DFT results

orthorhombic LaYIr2Zn [No. 47], 1/1 SL
functional: DFT-r2SCAN
heat of formation: -0.79 eV atom⁻¹

rhombohedral ZrTaC2 [No. 166], 1/1 SL
functional: rev-vdW-DF2
cell volume per atom: 11.9 Å³/atom

trigonal Y2CuAgO4 [No. 164], 2/2 SL
functional: DFT-HSE06
cell volume per atom: 15.9 Å³/atom

Rb2CuAuC4 [P4/mmm], 1 + 1 superlattice
functional: DFT-r2SCAN
mass per unit volume: 3.894 g/cm^3
nearest-neighbor distance averaged over all atoms: 1.904 angstrom
cell parameter a: 4.497 angstrom
unit-cell parameter c: 10.11 angstrom
average distance d_avg from Cu to the 2 nearest atoms: 1.832 angstrom

orthorhombic ZrHfCrSe [No. 51], 2/2 SL
functional: DFT-r2SCAN
cell volume per atom: 19.0 Å³/atom

tetragonal ordered Hf0.5Zr0.5NiAuSi2 [No. 115], 2/2 SL
functional: DFT-PBEsol
density of states within about 0.4 eV of the Fermi energy: 0.374 states/eV per atom

tetragonal CuIrAl4 [No. 123], 1/1 SL
functional: PET-OMAD-S (machine-learned potential)
heat of formation: -0.40 eV atom⁻¹

orthorhombic TiWSi2O8 [No. 44], 1/1 SL
functional: PBEsol+SOC
magnetic moment per atom: 0.03 μ_B/atom

rhombohedral InGaSe3 [No. 160]
functional: DFT (LDA)
remark: doubtful: it includes the strain energy of another functional's geometry
heat of formation: -0.53 eV atom⁻¹

rhombohedral CoPdMn2 [No. 166]
functional: DFT-PBEsol
cell volume per atom: 12.7 Å³/atom

trigonal Sr2MnZnO2Se2 [No. 156]
functional: DFT-PBEsol
remark: doubtful: two programs disagree under PBEsol
strong-absorption onset (α = 10 μm⁻¹): 3.171 eV

tetragonal W2CoNi [No. 139]
functional: DFT-PBEsol
density of states within about 0.4 eV of the Fermi energy: 0.837 states/eV per atom
spin polarization ratio near the Fermi energy: 1.56 %
largest local magnetic moment (spin contribution): 0.202 μB
Hill-averaged shear modulus GH: 125.3 GPa
E_VRH: 328.1 GPa
single-crystal elastic constant C11: 375.4 GPa

InGaBiAs [Pmm2], 1 + 1 superlattice
functional: DFT-r2SCAN
mass per unit volume: 6.455 g/cm^3
nearest-neighbor distance averaged over all atoms: 2.622 angstrom
cell parameter a: 4.351 angstrom
lattice parameter b: 4.409 angstrom
unit-cell parameter c: 6.281 angstrom
average distance d_avg from In to the 4 nearest atoms: 2.765 angstrom

tetragonal Mo2CoPt [No. 139]
functional: EAM (force field)
Hill-averaged shear modulus GH: 40.75 GPa
E_VRH: 113.0 GPa
single-crystal elastic constant C11: 177.9 GPa
single-crystal elastic constant C12: 158.4 GPa
single-crystal elastic constant C13: 158.4 GPa
single-crystal elastic constant C33: 199.1 GPa

tetragonal RbBrF [No. 139]
functional: DFT-PBEsol
cell volume per atom: 26.2 Å³/atom

ordered Sn0.5Ge0.5Te, two-dimensional (2D) nanosheet, bilayer, parallel stacking, Sn above subsurface Te
functional: DFT-PBEsol
remark: doubtful
work function φ: 4.89 eV

orthorhombic Mo2NiPt [No. 25], 1/1 SL
functional: DFT-r2SCAN
calculated bandgap: 0.00 eV

V4AlInC2 [P-3m1], 2 + 2 superlattice
functional: vdW-DF
remark: doubtful: it includes the strain energy of another functional's geometry
heat of formation: -0.43 eV atom⁻¹

hexagonal PdPtTe2 [No. 187], 4/4 SL
functional: rev-vdW-DF2
remark: doubtful: the k-mesh, or the interpolation on it, may be too coarse
density of states within about 0.4 eV of the Fermi energy: 0.552 states/eV per atom

orthorhombic WPtRhCo [No. 28], 2/2 SL
functional: r2SCAN+rVV10
magnetic moment per atom: 0.35 μ_B/atom

rhombohedral RbCs2Cu3P2 [No. 166]
functional: PET-OMat-S+D3(BJ) (machine-learned potential)
single-crystal elastic constant C11: 33.66 GPa
single-crystal elastic constant C12: 13.14 GPa
single-crystal elastic constant C13: 20.56 GPa
single-crystal elastic constant C33: 53.32 GPa
single-crystal elastic constant C44: 5.15 GPa
highest phonon frequency at q = 0 for the cell used in the calculation: 360.2 cm-1

orthorhombic VRh [No. 65]
functional: PBEsol+DMFT
largest long-lived d-shell local moment in the paramagnetic state: 0.373 μB
maximum short-time (τ = 0) d-shell moment: 1.896 μB
quasiparticle mass enhancement: 1.406

cubic HfMn4Zn [No. 216]
functional: DFT-r2SCAN
density of states within about 0.4 eV of the Fermi energy: 1.135 states/eV per atom
Poisson's ratio νH in the Hill approximation: 0.339
vL (polycrystal): 5.675 km/s
aggregate shear-wave velocity VS: 2.803 km/s
Debye temperature from elastic constants: 401.4 K

Pt4CuAuIn2 [P4/nmm], 2 + 2 superlattice
functional: SevenNet-l3i5 (machine-learned potential)
heat of formation: -0.36 eV atom⁻¹